Simulation summary

crystal & symmetry & case & functional & remark & result \\
\hline
freestanding ZrO$_2$ membrane with (111) faces and 6 cation layers, derived from the polar oIII polymorph (Pca2_1) & - & polar axis c, with 1 × (OH⁻ added on the positive face and H⁺ added on the negative face), doped with 1 Ge for Zr per 46 Å² cell, dopants in the middle layers & LDA on r2SCAN+rVV10 geometries & not checked against measurements; sensitive to the arrangement of H; its sign can depend on which middle layer the dopants took & change on doping in the vacuum-level step (polarization's positive face minus polarization's negative face) 0.30 eV \\
HfO$_2$/SiO$_2$/Si(001) & - & O atom (bonded to 2 Si at 1.65 to 1.66 Å with an angle of 142°; 5.8 Å from the defect's centre; 0.1 Å into the Si from the Si/SiO2 interface at the channel's upper face) at interstitial H (charge 0; spin moment 1 μB; 1.4 Å into the amorphous SiO2 from the Si/SiO2 interface at the channel's upper face) in a stack & HSE06 ΔSCF & atoms' shifts narrowly missed their lab check; one small model of the interface; the mean of any spin-split line & core-level O 1s binding-energy shift (relative to the same atom without the defect) 0.01 eV \\
monoclinic ZrO2 & P21/c & Cl on O's site next to Sc on Zr's site, charge +1, spin 1/2, on the O site with 3 Zr at a mean 2.09 Å, about C1 symmetry, nucleus: O with 2 Zr at 2.18 to 2.26 Å, 1 Sc at 2.30 Å and 1 Cl at 2.40 Å, with the most spin & r2SCAN on HSE06 geometries & this charge is never the stable one; in a test radical the isotropic part was over 25% off the all-electron value & isotropic ¹⁷O hyperfine coupling a -92.8 MHz; axial ¹⁷O hyperfine coupling b (A∥ = a + 2b) -114 MHz \\
α-cristobalite SiO$_2$(101) with 4.9 Si-H sites per nm² & - & surface O atom (bonded to 2 Si, and to Al of the adsorbate; 0.1 Å above the adsorbate-free surface's top heavy atom) beside intact adsorbed AlCl3, 0.61 nm⁻² coverage & r2SCAN ΔSCF on r2SCAN+rVV10 geometries & its lab check passed, but had no case like this & core-level O 1s binding energy (from the vacuum level of the adsorbate-free surface, calibrated to one measured line) 539.02 eV; core-level O 1s binding-energy shift (relative to the substrate's own line) 1.29 eV; initial-state part of the O 1s shift (relative to the substrate's own line) 1.57 eV; final-state (screening) part of the O 1s shift (relative to the substrate's own line) -0.28 eV \\